K₂ThSeS₂ (C2/m, monoclinic), fluorine incorporated on the selenium sublattice, growth conditions giving the lowest defect formation energy | r2SCAN+rVV10 with HSE06 band edges (remark: further charges may be stable) | defect formation energy with EF halfway between the VBM and CBM -0.12 eV
ordered Mg₀.₂₅Hg₀.₇₅Se (P4̄3m, cubic), hydrogen interstitial defect, growth conditions giving the lowest defect formation energy | r2SCAN+rVV10 with HSE06 band edges | defect formation energy with EF halfway between the VBM and CBM 0.83 eV
CaZn(CO₃)₂ (R3̄, rhombohedral), vacant oxygen site, growth conditions giving the lowest defect formation energy | r2SCAN with HSE06 band edges | defect formation energy with EF halfway between the VBM and CBM 2.39 eV
WMoTe₂Se₂ (P6̄m2, hexagonal), tellurium on the selenium site, growth conditions giving the lowest defect formation energy | r2SCAN+rVV10 with HSE06 band edges | defect formation energy with EF halfway between the VBM and CBM -0.04 eV
CaMg₃SiN₄ (I4₁/a, tetragonal), vacant nitrogen site, Wyckoff site 16f, x = 0.1, y = 0.42, z = 0.45, optimal growth conditions for forming this defect | r2SCAN with HSE06 band edges (remark: further charges may be stable) | defect formation energy with EF halfway between the VBM and CBM 0.92 eV
AgNiSbS₃ (P2₁2₁2₁, orthorhombic), nickel on the antimony site, growth conditions giving the lowest defect formation energy | r2SCAN with HSE06 band edges | defect formation energy with EF halfway between the VBM and CBM 1.17 eV
ilmenite-type lithium metaniobate (R3̄, rhombohedral), hydrogen interstitial defect, growth conditions giving the lowest defect formation energy | r2SCAN with HSE06 band edges (remark: further charges may be stable) | defect formation energy with EF halfway between the VBM and CBM 0.16 eV
BaAgAs (P6₃/mmc, hexagonal), vacant barium site, growth conditions giving the lowest defect formation energy | r2SCAN+rVV10 with HSE06 band edges | defect formation energy with EF halfway between the VBM and CBM 0.71 eV
elemental boron (Pnnm, orthorhombic), lithium interstitial defect, growth conditions giving the lowest defect formation energy | r2SCAN with HSE06 band edges | defect formation energy with EF halfway between the VBM and CBM 1.85 eV
Sr₂TeF₂ (I4/mmm, tetragonal), sulfur incorporated on the fluorine sublattice, growth conditions giving the lowest defect formation energy | r2SCAN with HSE06 band edges (remark: further charges may be stable) | defect formation energy with EF halfway between the VBM and CBM 1.15 eV
RuAsSe (P21), N on Se's site, site 2a at 0.16 0.37 0.57, in the growth that favours it most | r2SCAN with HSE06 band edges (remark: further charges may be stable) | defect formation energy with EF halfway between the VBM and CBM 3.16 eV
ordered Hg₀.₂₅Zn₀.₇₅Se (Pmn2₁, orthorhombic), selenium on the mercury site, growth conditions giving the lowest defect formation energy | r2SCAN+rVV10 with HSE06 band edges (remark: further charges may be stable) | defect formation energy with EF halfway between the VBM and CBM 1.41 eV